DFT results

Hf2GaSi in P21/m, (10-1) surface
functional: DFT (r2SCAN)
surface energy per unit area: 1.80 J m⁻²

Sn6Ru4Ba in I-42m, tetragonal
functional: DFT (r2SCAN)
bulk modulus B_0: 113 GPa

AuPd6Zr in P4/mmm, tetragonal
functional: DFT-PBEsol
bulk modulus B_0: 195 GPa

Co3Fe3Si2 in R3m, rhombohedral, (01-18)-oriented surface
functional: DFT (r2SCAN)
surface energy per unit area: 2.42 J m⁻²

Pb16AuZr12Ti3O48 in P1
functional: hybrid DFT (HSE06)
calculated band gap: 1.87 eV

MgSi in Cmcm
functional: DFT (r2SCAN)
magnetization M: 0.00 Bohr magnetons per atom

RuGe2 in C2/m
functional: DFT-PBEsol
average surface energy of the equilibrium crystal shape: 1.41 J m⁻²
Wulff area fraction of the main facet family: 18 %
flatness of the equilibrium crystal habit: 1.18
elongation of the equilibrium morphology: 1.11
particle sphericity from the Wulff construction: 0.93
formation energy ΔE_f for a 5 nm crystallite: -0.140 eV per atom

LaMg4Al2 in P42/mnm, (211) surface
functional: DFT (r2SCAN)
work function φ: 3.65 eV

rhombohedral C3S in R3m, rhombohedral
functional: hybrid DFT (HSE06)
calculated min. direct gap: 4.82 eV

Ni7Co2 in P-31m, trigonal
functional: r2SCAN, from the Fermi surface
mean plasma frequency: 6.32 eV

Ti2TaAlC2 in P63/mmc, (10-10) surface
functional: DFT (r2SCAN)
surface energy per unit area: 2.15 J m⁻²

Ag2GeSeS2 in Cmc21, orthorhombic, (010)-oriented surface
functional: DFT (r2SCAN)
surface energy per unit area: 0.25 J m⁻²

Pd5La3Si in Imma, orthorhombic
functional: DFT (r2SCAN)
density: 8.56 g/cm^3
ΔE vs. competing phases: -1 meV/atom
cohesive energy E_c: 5.02 eV per atom
DOS(E_F): 0.47 per eV per atom

Ag16Ge7RuO24 in P1, triclinic, (01-1)-oriented surface
functional: DFT (r2SCAN)
surface energy per unit area: 0.72 J m⁻²

Ga4HgSb4Te in R3m, rhombohedral
functional: hybrid DFT (HSE06)
calculated min. direct gap: 0.45 eV
density: 6.04 g/cm^3
ΔE vs. competing phases: 7 meV/atom

β-NaFeO2-type cadmium germanium nitride, (110)-oriented surface
functional: DFT (r2SCAN)
remark: may be polar
surface energy per unit area: 1.67 J m⁻²